Simulation summary

Cs4SrCaMg2Bi4 (Ama2); PBEsol; CBM effective mass 0.12 mₑ
TiAl2BaO6 (R-3); LDA+U; CBM effective mass 2.52 mₑ